{"compound": "thallium copper telluride TlCuTe", "space_group": "P21/m", "method": "a fit to the RPA's screening (on r2SCAN's bands)", "inverse screening radius [Å⁻¹]": 1.21}
{"compound": "RbHf2(AsO4)3", "space_group": "R-3c", "method": "a fit to the RPA's screening (on r2SCAN's bands)", "inverse screening radius [Å⁻¹]": 1.29}
{"compound": "rhombohedral CdO3Ti", "method": "a fit to the RPA's screening (on r2SCAN's bands)", "inverse screening radius [Å⁻¹]": 1.44}
{"compound": "Al32NP15Sb16", "space_group": "I-4", "method": "a fit to the RPA's screening (on r2SCAN's bands)", "inverse screening radius [Å⁻¹]": 1.17}
{"compound": "silver zinc indium sulfide AgZn3InS5", "space_group": "P1", "method": "a fit to the RPA's screening (on r2SCAN's bands)", "inverse screening radius [Å⁻¹]": 1.26}
{"compound": "magnesium niobium oxide Mg3Nb2O8", "space_group": "C2/m", "method": "a fit to the RPA's screening (on r2SCAN's bands)", "inverse screening radius [Å⁻¹]": 1.41}
{"compound": "lithium copper tantalum selenide LiCu2TaSe4", "space_group": "P-42m", "method": "a fit to the RPA's screening (on r2SCAN's bands)", "inverse screening radius [Å⁻¹]": 1.19}
{"compound": "half-Heusler RhScTe", "method": "a fit to the RPA's screening (on r2SCAN's bands)", "inverse screening radius [Å⁻¹]": 1.38}
{"compound": "theta-Al2O3", "space_group": "C2/m", "method": "a fit to the RPA's screening (on r2SCAN's bands)", "inverse screening radius [Å⁻¹]": 1.47}
{"compound": "ordered Mg0.8Zn0.2O", "space_group": "C2/m", "method": "a fit to the RPA's screening (on r2SCAN's bands)", "inverse screening radius [Å⁻¹]": 1.48}
{"compound": "barium tin oxide Ba3SnO5", "space_group": "I4/mcm", "method": "a fit to the RPA's screening (on r2SCAN's bands)", "inverse screening radius [Å⁻¹]": 1.35}
{"compound": "O9Sb2Si3", "space_group": "P63/m", "method": "a fit to the RPA's screening (on r2SCAN's bands)", "inverse screening radius [Å⁻¹]": 1.35}